Calculated properties

crystal; space group; system; theory; remark; top zone-centre optical mode [cm-1]
orthorhombic sodium platinum oxide (Na2PtO2); Immm; +2.4% (001) biaxial strain, out-of-plane dimension fixed; DFT-PBE; without LO-TO splitting; 516
tetragonal lutetium tantalum oxide (LuTaO4); P-4m2; -; SevenNet-l3i5 (machine-learned potential); without LO-TO splitting; 676